Simulation summary

4H-silicon carbide, magnesium–silicon defect pair (Mg_Si–Si_C), polytype: 4H, defect charge: +1, total spin: 1/2, Si site: hexagonal, C site: quasi-cubic, approx. defect point group: Cs by hybrid DFT (HSE06) (remark: this charge is never the stable one) => net spin on all the C atoms 0.41 electrons, net spin on all the Mg atoms 0.00 electrons, net spin on all the Si atoms 0.59 electrons